Task: estimate the HSE06 result for a defect pair of F replacing O and Ti replacing Hf in baddeleyite-type HfO2 (charge -1, spin 1, on the O site with 3 Hf at a mean 2.08 Å, about C1 symmetry, nucleus: O with 3 Hf at 2.10 to 2.19 Å and 1 Ti at 2.23 Å, 2.23 Å from the atom with the most spin).
Answer: principal ¹⁷O hyperfine value (smallest in size) -0.12 MHz, principal ¹⁷O hyperfine value (middle in size) 2.17 MHz, principal ¹⁷O hyperfine value (largest in size) 3.38 MHz and core-polarization part of the isotropic ¹⁷O hyperfine coupling 0.57 MHz

Q: What does PBE0-D3(BJ) on r2SCAN+rVV10 geometries give for the reaction Si-O + H2 → Si-H + H-O of one molecule with one Si-O bond in amorphous ZrSiO4 (at one 1.67 Å bond picked for a low product, with the attacked Si bonded to 4 O, and the leaving O to 1 Si and 2 Zr at angles of 98° and 105° to the bond) (remark: a learned potential made the glass)?
A: The theoretical gap of the cell at Γ (before the molecule comes) is 6.26 eV, the theoretical gap of the cell at Γ (with the molecule beside it, before it reacts) is 6.28 eV, the theoretical gap of the cell at Γ (at the transition state) is 6.15 eV and the theoretical gap of the cell at Γ (in the product) is 6.06 eV.

Q: What does r2SCAN give for Mg on Ga's site with added H near the interface of SiO2 on the polar faces of GaN (3.5 Å from the SiO2/Ga-face GaN(0001) interface (interface 1), on the GaN side) (remark: one site in one model; not checked against measurements)?
A: The binding energy (positive if bound) relative to interstitial H 4.8 Å into the GaN (Fermi level at the VBM of GaN) is 0.99 eV, the binding energy (positive if bound) relative to interstitial H 4.8 Å into the GaN (Fermi level at mid-gap of GaN) is 0.99 eV and the binding energy (positive if bound) relative to interstitial H 4.8 Å into the GaN (Fermi level at the CBM of GaN) is 0.71 eV.

Q: What does r2SCAN give for Al on Ga's site next to Cd on Ga's site in wurtzite GaN in P63mc (charge -1)?
A: The Bader charge of N (one atom 3.6 Å from the defect's centre) is -1.59 e, the Bader charge of Ga (mean over 4 atoms 4.2 Å from the defect's centre) is 1.61 e, the Bader charge of Ga (one atom 4.3 Å from the defect's centre) is 1.61 e and the Bader charge of Ga (one atom 4.8 Å from the defect's centre) is 1.61 e.

Task: estimate the r2SCAN result for an interstitial Sn atom in a-SiC:H with 42% H (total charge 0, sample mean over the set of cells) (remark: the glass is a bond-switching model).
Answer: net spin moment (at the start of migration) 0.0 μB, distance from Sn to its nearest atom (at the start of migration) 1.88 Å and strain energy of the glass (at the start of migration) 4.29 eV

Q: What does r2SCAN with semicore states give for an In atom (bonded to 6 O at 2.14 to 2.58 Å) in non-crystalline In–Ga–Zn oxide with [In]:[Ga]:[Zn] = 1:1:2 (non-defective cell, melt-quench realization 7) (remark: such values missed their lab check, which had only other elements; a learned potential made the glass)?
A: The quadrupole coupling C_Q of ¹¹⁵In is 266 MHz.

Task: estimate the r2SCAN result for iron at the coincidence boundary joining the (110) planes of molybdenum and body-centred cubic tantalum (solute on the most compressed Mo site, 1 solute per 0.63 nm², 9:8 surface-cell match, 19.5° rotation, Ta strained 1.1% and 1.1%) (remark: not checked against measurements; an idealized interface, with no sites tried inside the Ta; an atom of the conductor has entered the other material).
Answer: segregation energy from a substitutional site in bulk Mo (negative if bound) 0.14 eV

Q: What does transition-state theory on r2SCAN+rVV10 give for a V adatom on Pt(100) (remark: this method missed its lab check on barriers; functionals disagree on its spin; the prefactor is assumed, and may be tenfold off)?
A: The rate per path of exchange with a surface atom (25 °C) is 5.3e+06 s⁻¹, the rate per path of exchange with a surface atom (100 °C) is 8.7e+07 s⁻¹, the rate per path of exchange with a surface atom (250 °C) is 2.1e+09 s⁻¹ and the rate per path of exchange with a surface atom (400 °C) is 1.2e+10 s⁻¹.

Q: What does rev-vdW-DF2 give for MoO2Br2 adsorbed on H-precovered (14.8 nm⁻²) Si-terminated Mo3Si(110) (cell cross-section 1.35 nm^2) (remark: this method missed its lab check on clean surfaces; the layer rearranges into a higher form than its reference, and a lower one may exist)?
A: The adsorption energy (negative if bound) is -3.03 eV.

Task: estimate the B3LYP-D4/C-PCM result for the first transition state in the aqueous cleavage of the Si-O bond of Si(OH)3-OSi(OH)3 (a cluster model of SiO2) by acid hydrolysis with H3O⁺ (6 further explicit waters, etchant at 1 mol/L, associative path; at this point: Si-O forms).
Answer: Si-O distance (bond to the leaving group) 1.634 Å, magnitude of the imaginary frequency 96 cm-1, Si-O distance (forming bond) 2.168 Å and angle between the forming bond and the bond to the leaving group 84 degrees

Q: What does r2SCAN give for Si replacing Ge in hexagonal GeO2 (charge 0, C2 symmetry, atom: the defect's Si, with 4 O as neighbours)?
A: The on-site force constant (stiffest axis, with all other atoms held) is 48.6 eV/Å², the on-site force constant (middle axis, with all other atoms held) is 44.1 eV/Å² and the on-site force constant (softest axis, with all other atoms held) is 42.7 eV/Å².

Q: What does DD-PBE0 on HSE06 geometries give for a defect pair of Sr replacing Hf and W replacing Hf in ZrHfO4 in Pc, monoclinic (polar orthorhombic phase, Hf and Zr in alternate (001) planes, charge -2, spin 1, about C1 symmetry, nucleus: W with 7 O at 2.00 to 2.20 Å, part of the defect and with the most spin) (remark: transition-metal guests' couplings missed their lab check; much of the isotropic part may be the PAW potential's error; the PAW potential made test molecules' isotropic parts too large; the orbital term is left out, and may be large; the isotropic part lacks core polarization)?
A: The isotropic ¹⁸³W hyperfine coupling a is -196 MHz.

Q: What does HSE06 give for a defect pair of Zn replacing Al and interstitial H in α-Al2O3 in R-3c, rhombohedral (spin state with total moment 0 μB for defect charge 0 and 1 μB for defect charge -1, metastable form of the defect at charge 0) (remark: one charge is never the lowest (negative U); such energies were too low in their lab check)?
A: The vertical photoionization energy (electron release from charge -1) is 5.87 eV and the vertical emission energy if radiative (hole capture at charge -1) is 2.25 eV.

Q: What does ωB97M-V/C-PCM//B3LYP-D4 give for Si-Si back-bond oxidation of edge SiF2-Si on an H-saturated Si10 cluster mimicking a (100) silicon face, by peroxyacetic acid and HF in water (multi-step oxidation pathway, 3 extra explicit waters, 1 mol L⁻¹ pre-associated etchant) (remark: this method missed its lab check)?
A: The Gibbs energy barrier at 25 °C (largest rise from the reactants or any minimum reached first) is 70.2 kJ/mol and the log10 of the Eyring rate per bond in s⁻¹ (25 °C, 1 mol/L of preassociated etchant) is 0.5.

Task: estimate the DD-PBE0 on HSE06 geometries result for Au replacing Si in zinc-blende SiGe (an ordered alloy, charge 0, spin 1/2, about Cs symmetry, nucleus: Si with 4 Ge at 2.38 to 2.41 Å, 2.38 Å from the atom with the most spin, mean of 2 alike) (remark: not the lowest state that a search found; the ground state is unsure; sensitive to the k-mesh; the isotropic part lacks core polarization).
Answer: isotropic ²⁹Si hyperfine coupling a -11.6 MHz and axial ²⁹Si hyperfine coupling b (A∥ = a + 2b) -4.13 MHz

Q: What does r2SCAN-D4//ωB97X-D3(BJ) give for the gas-phase protolysis NbH3Cp2 + HCOOH → NbH2(HCOO)Cp2 + H2 (remark: the same calculation in ωB97M-V missed its lab check on transition metals' reaction enthalpies)?
A: The reaction enthalpy at 298 K is -51.5 kJ/mol.

Task: estimate the r2SCAN result for the fcc Cu Σ5(001) twist GB with Ta solute (sitting substitutionally on Cu positions, solute excess counted as 3.13 solute atoms per nm²).
Answer: shortest Ta-Cu distance 2.66 Å, Bader charge of the Ta solute 1.22 e and expansion normal to the boundary, relative to the clean one 0.13 Å

Task: estimate the rev-vdW-DF2 result for Sc(N(CH3)2)3 adsorbed on Al/Sc-terminated Al3Sc(111) precovered with 6.9 CH3 per nm² (cell cross-section 2.03 nm^2) (remark: this method missed its lab check on clean surfaces; it binds differently on the clean surface).
Answer: change in adsorption energy from the clean surface (positive if weaker) 1.54 eV

Q: What does HSE06 on r2SCAN geometries give for an O atom (bonded to 2 In and 1 Ga; 2.53 Å from the defect) at interstitial H (charge -1; as a hydroxyl; nearest metals Ga at 2.4 Å, In at 2.4 Å, In at 2.5 Å, In at 2.7 Å and In at 3.5 Å) in indium gallium oxide (amorphous, 3 In per 1 Ga) (remark: such values missed their lab check; a learned potential made the glass; metals trap two of the electrons, and in HSE06 such forms are almost never as stable as charge +1; includes a lasting rearrangement of the glass; the sign means little, as η is near 1)?
A: The quadrupole coupling C_Q of ¹⁷O is -4.37 MHz.

Task: estimate the r2SCAN + T-matrix and Boltzmann transport result for Au replacing Zn in wurtzite ZnO (defect charge +1, Au in a relaxed off-site position, scattering by free carriers excluded, 1e20 defects per cm³) (remark: this method missed its lab check on dopants that give free carriers; the defect's scattering is probably a little low; the longest shear waves are probably too slow; sensitive to a small gap between the defect's levels).
Answer: mean phonon-defect scattering rate from the force-constant change alone (0.5 THz) 0.027 ns⁻¹ and mean phonon-defect scattering rate from the force-constant change alone (1 THz) 0.37 ns⁻¹

Q: What does rev-vdW-DF2 give for SiH3CH3 on Si-terminated NbSi2(10-12) with 3.9 preadsorbed N(CH3)2 per nm² (cell cross-section 1.53 nm^2) (remark: an adsorbed state may be short-lived)?
A: The C-H bond length within the adsorbate is 1.10 Å, the C-Si bond length within the adsorbate is 1.88 Å and the longest Si-H bond length within the adsorbate is 1.50 Å.

Task: estimate the r2SCAN ΔSCF result for Cl on C's site next to Mg on Si's site in 4H-SiC in P63mc (4H polytype, charge +1, on the C site with 4 Si at 1.89 Å and the Si site with 4 C at 1.89 to 1.90 Å, atom: Cl with 3 Si at 2.24 to 2.31 Å and 1 Mg at 2.33 Å, part of the defect) (remark: such values missed their lab check, which had only other elements).
Answer: core-level Cl 2p binding-energy shift (relative to Cl on C's site at charge +3) -0.90 eV, initial-state part of the Cl 2p shift (relative to Cl on C's site at charge +3) -1.05 eV and final-state (screening) part of the Cl 2p shift (relative to Cl on C's site at charge +3) 0.15 eV

Task: estimate the ωB97M-V/C-PCM//B3LYP-D4 result for the reaction in which HF2⁻, accompanied by NH4⁺, splits the Si–N bond of the silicon nitride model fragment Si(NH2)(OH)2-N(SiH3)2 in an aqueous medium (3 extra explicit H2O, [preassociated etchant] = 1 M, associative mechanism) (remark: this method missed its lab check; the change with temperature is unreliable; probably overstates the barrier, as another protonated group would leave first; ωB97M-V's Si-N barriers are far below those from measured etch rates).
Answer: log10 of the Eyring rate per bond in s⁻¹ (80 °C, 1 mol/L of preassociated etchant) 6.1

Task: estimate the r2SCAN result for Ru_Al at the Σ7 (321)[-111] STGB in CsCl-type NiAl (number of solute atoms per unit GB area = 3.26 nm⁻²).
Answer: shortest Ru-Ni distance 2.40 Å, shortest Ru-Al distance 2.50 Å, Bader charge of the Ru solute -0.93 e and expansion normal to the boundary, relative to the clean one -0.02 Å

Q: What does r2SCAN+rVV10 on rescaled r2SCAN geometries give for interstitial I in TiSi2 in Cmcm, orthorhombic (kick-out configuration with I on the Si site, in equilibrium with 1 bar HI and 1 bar H2, provided no compound precipitates) (remark: not checked against measurements; the lowest interstitial has a host atom off its site, which may take a high barrier to reach; the small cell strains the interstitial, raising its energy)?
A: The log10 of the solubility in I atoms per host atom (100 °C) is -122.7, the log10 of the solubility in I atoms per host atom (400 °C) is -70.5 and the log10 of the solubility in I atoms per host atom (800 °C) is -46.2.

Task: estimate the rev-vdW-DF2 result for the reaction HCOOH* → HCO* + OH* on Ru(0001) precovered with 1.3 dmpd per nm² (1.59 nm² cell, dmpd: 2,4-dimethylpentadienyl) (remark: this method missed its lab check on clean surfaces' barriers).
Answer: activation barrier from the adsorbed reactant 0.22 eV

Task: estimate the HSE06 on r2SCAN geometries result for an In atom (bonded to 5 O; 3.66 Å from the defect) at an O vacancy holding two H (charge +2; as one H on metal and a hydroxyl; the missing O was bonded to 2 Ga and 1 Zn; nearest metals Ga at 1.7 Å, Zn at 2.1 Å, Ga at 2.9 Å, Ga at 3.1 Å and Zn at 3.3 Å) in non-crystalline In–Ga–Zn oxide with [In]:[Ga]:[Zn] = 1:2:1 (remark: such values missed their lab check, which had only other elements; a learned potential made the glass; includes a lasting rearrangement of the glass).
Answer: quadrupole coupling C_Q of ¹¹⁵In 104 MHz

Q: What does HSE06 ΔSCF on r2SCAN geometries give for an O atom (neighbours Ga at 1.96 Å (which has 5 O), In at 2.17 Å (5 O), In at 2.19 Å (5 O), In at 2.37 Å (6 O); 2.93 Å from the defect) at interstitial H (charge -1; as H on metal; nearest metals In at 1.7 Å, Ga at 2.7 Å, In at 2.8 Å, Ga at 2.8 Å and Ga at 3.4 Å) in indium gallium oxide (amorphous, 1 In per 1 Ga) (remark: not checked against measurements; a learned potential made the glass; usually not the lowest form at this charge; without the cell's charged background, about 0.2 eV higher per unit of positive charge)?
A: The core-level O 1s binding-energy shift (relative to its element's mean in the defect-free film) is -0.11 eV.

Q: What does rev-vdW-DF2 give for outward diffusion of S at the Nb(110) surface (1.6 S atoms/nm², from its most stable site up to 2.15 Å deep to that on the surface) (remark: not checked against measurements; a host atom moved far off its site)?
A: The overall barrier (without zero-point energy) is 0.21 eV, the zero-point correction to the barrier is -0.02 eV and the rate prefactor (300 °C) is 8.1e+12 s⁻¹.

Task: estimate the r2SCAN ΔSCF result for a Ga atom (with a share of the trapped electrons; neighbours O at 1.88, 1.88 and 1.95 Å; nearest metal Ga at 2.50 Å; 1.79 Å from the defect) at an O vacancy with one H 2.3 Å away (charge -1; as H on metal; the missing O was bonded to 2 Ga and 1 Zn; the metals nearest to the vacant site are Ga at 1.6 Å, Ga at 1.8 Å, Zn at 2.5 Å, Zn at 2.9 Å and Zn at 3.3 Å) in gallium zinc oxide (amorphous, 1 Ga per 5 Zn) (remark: not checked against measurements; a learned potential made the glass; metals trap two of the electrons, and in HSE06 such forms are almost never as stable as charge +1; without the cell's charged background, about 0.2 eV higher per unit of positive charge).
Answer: core-level Ga 2p binding-energy shift (relative to its element's mean in the defect-free film) -0.36 eV

Q: What does BEEF-vdW on rev-vdW-DF2 geometries give for an ordered monolayer of the thiol C10H5F17S (R-SH → RS* + ½ H2, R = 1H,1H,2H,2H-perfluorodecyl) on clean TiC(100) surface (2.68 molecules/nm², 1 per cell) (remark: this kind of calculation missed its lab check; such changes were mostly too negative)?
A: The change in work function on coating is -0.04 eV.

Task: estimate the rev-vdW-DF2//r2SCAN+rVV10 result for phenol adsorbed on bare monoclinic ZrO2(-111) (coverage 0.75 per nm², reacted: split into C6H5O (on Zr) and H (on O), 1 O-H bond opened) (remark: other products may be lower).
Answer: reactive adsorption energy from the gas (negative if exothermic) -1.91 eV